PBEsol run on Mn2Fe2CoPd2Ni [Fmmm, No. 69] finished: density of states within about 0.4 eV of the Fermi level = 1.159 states/eV per atom, spin polarisation near the Fermi level = -28.43 %, shear modulus (Hill average) = 60.02 GPa, Young's modulus (Hill average) = 159.3 GPa, largest spin moment on one atom = 3.293 μB, Poisson's ratio (Hill average) = 0.327
rev-vdW-DF2 run on rhombohedral Bi (remark: doubtful) finished: density of states within about 0.4 eV of the Fermi level = 0.203 states/eV per atom
HSE06 run on Ca2NiAgC [P4/mmm, No. 123], neutral Vac_Ca, calculated in a cell of 30 atoms finished: density of states within about 0.4 eV of the Fermi level = 0.284 states/eV per atom
optB88-vdW run on Mo6CoPt [P4/mmm, No. 123] finished: density of states within about 0.4 eV of the Fermi level = 1.039 states/eV per atom
r2SCAN run on C14 Be2W [P63/mmc, No. 194], neutral Vac_Be (site 1 of 2), calculated in a cell of 36 atoms finished: density of states within about 0.4 eV of the Fermi level = 0.264 states/eV per atom
PBEsol run on Ba3Cu4P4 [P-3m1, No. 164] finished: density of states within about 0.4 eV of the Fermi level = 0.441 states/eV per atom
LAK run on Y2Pd2Si [C2/m, No. 12] finished: density of states within about 0.4 eV of the Fermi level = 0.570 states/eV per atom
r²SCAN+D3(BJ)-ATM run on Ir3Ge [I4/mcm, No. 140], neutral Vac_Ir (13-fold site), calculated in a cell of 32 atoms finished: density of states within about 0.4 eV of the Fermi level = 0.644 states/eV per atom